Calculations on ZrKRbCl₆ [I-4] with r²SCAN (remark: doubtful) yield a hole mass (harmonic mean over directions) of 2.301 m_e.

Calculations on ordered Zn₂.₅Cd₀.₅BPO₇ [P1] with r²SCAN yield a hole mass (harmonic mean over directions) of 1.924 m_e.

With AM05, we obtain for MoPb₂O₅ [I4mm] a hole mass (harmonic mean over directions) of 0.954 m_e.

Calculations on C6H6N2O4S [Cc] (at 3 GPa) with GLLB-SC (remark: doubtful) yield a hole mass (harmonic mean over directions) of 2.475 m_e.

Calculations on RhCaRbF₆ [F-43m] with r²SCAN (remark: doubtful) yield a hole mass (harmonic mean over directions) of 4.968 m_e.

With r²SCAN, we obtain for SnTi₂Pb₃O₉ [Cm] (-4.5% uniaxial strain along [001], other dimensions held) a hole mass (harmonic mean over directions) of 0.579 m_e, an energy relative to the unstrained cell of 24.18 meV/atom and a uniaxial stress, positive in tension of -13.40 GPa.

With r²SCAN, we obtain for Mg₆S₂Se₃Te [Pm] a hole mass (harmonic mean over directions) of 0.655 m_e.

With vdW-DF-cx, we obtain for Bi2YS4Cl [C2/m] a hole mass (harmonic mean over directions) of 0.698 m_e.

Calculations on BP [P6₃/mmc] with r²SCAN yield a hole mass (harmonic mean over directions) of 0.363 m_e.

With GGA-PBEsol, we obtain for BiScSe₃ [P-1] (on the lattice of ScBiS3) a hole mass (harmonic mean over directions) of 0.379 m_e.

Calculations on BiO₂ [C2/c] with r²SCAN yield a hole mass (harmonic mean over directions) of 2.035 m_e.

With SCAN, we obtain for Cu2MnCl4 [I-4] a hole mass (harmonic mean over directions) of 1.985 m_e and a largest spin moment on one atom of 4.347 μB.

With HSE06+D3, we obtain for C₆H₇NSe₃ [P2₁/m] (remark: doubtful) a hole mass (harmonic mean over directions) of 1.240 m_e.

With GGA-PBEsol, we obtain for CaZnPH [P63mc] a hole mass (harmonic mean over directions) of 0.391 m_e.

With rev-vdW-DF2, we obtain for AuCl3 [P21/c] (at 2 GPa) (remark: doubtful) a hole mass (harmonic mean over directions) of 1.406 m_e.

With r²SCAN, we obtain for Cu₂SO₃ [P2₁/c] (+0.8% biaxial strain in the (010) plane) (remark: doubtful) a hole mass (harmonic mean over directions) of 4.345 m_e.

Calculations on Mg4HgS2Te3 [Cm] (on the lattice of Cd4HgS2Te3) with r²SCAN yield a hole mass (harmonic mean over directions) of 0.646 m_e.

Calculations on ordered Mg₀.₅Cd₀.₅Te [P-4m2] with MS0 yield a hole mass (harmonic mean over directions) of 0.366 m_e.

Calculations on Lu₂YLaO₆ [P4/mmm] with GGA-PBEsol yield a hole mass (harmonic mean over directions) of 0.792 m_e.

Calculations on WSnO₅ [C2] (+2% uniaxial strain along [010]) with GGA-PBEsol yield a hole mass (harmonic mean over directions) of 2.996 m_e, an energy relative to the unstrained cell of 1.787 meV/atom and a uniaxial stress, positive in tension of 2.660 GPa.

With WC, we obtain for CdCu₂SiSe₄ [I-42m] a hole mass (harmonic mean over directions) of 0.146 m_e.

Calculations on CuNCO [Cm] with r²SCAN (remark: doubtful) yield a hole mass (harmonic mean over directions) of 3.443 m_e.

With DFT-LDA, we obtain for Ba3CaHf2Se8 [P-3m1] a hole mass (harmonic mean over directions) of 0.750 m_e.

Calculations on Y2ScInN4 [Pmmm] (on the lattice of Y2ScGaN4) with EV93 yield a hole mass (harmonic mean over directions) of 0.386 m_e.

Calculations on Mg₃Be₂Se₂Te₃ [R3m] (-2% biaxial strain in the (0001) plane) with SCAN+rVV10 yield a hole mass (harmonic mean over directions) of 0.463 m_e, an energy relative to the unstrained cell of 6.232 meV/atom and a mean in-plane stress, positive in tension of -1.952 GPa.

With GGA-PBEsol, we obtain for ZnPbSeTe [Cc] a hole mass (harmonic mean over directions) of 0.385 m_e.

With r²SCAN, we obtain for InSc₄YN₆ [P3m1] a hole mass (harmonic mean over directions) of 0.413 m_e, a shear modulus (Hill average) of 135.6 GPa, a Young's modulus (Hill average) of 331.6 GPa, an elastic constant C11 of 398.4 GPa and an elastic constant C12 of 108.0 GPa.

With rVV10, we obtain for C₅₄H₅₈Ge₂ [P-1] (remark: doubtful) a hole mass (harmonic mean over directions) of 1.597 m_e.

Calculations on Sr2TaNO3 [Immm] (at 2 GPa) with BEEF-vdW yield a hole mass (harmonic mean over directions) of 0.365 m_e.

With r²SCAN, we obtain for PNO [Cc] a hole mass (harmonic mean over directions) of 1.325 m_e, a shear modulus (Hill average) of 58.50 GPa, a Young's modulus (Hill average) of 131.8 GPa, a Poisson's ratio (Hill average) of 0.126 and a longitudinal speed of sound in a polycrystal of 7.120 km/s.

With r²SCAN, we obtain for Zn4Cd6SeSTe8 [P1] (+1% biaxial strain in the (001) plane) a hole mass (harmonic mean over directions) of 0.231 m_e, an energy relative to the unstrained cell of 1.055 meV/atom and a mean in-plane stress, positive in tension of 0.621 GPa.

With GGA-PBEsol, we obtain for NaBBr4 [Cmcm] a hole mass (harmonic mean over directions) of 2.180 m_e.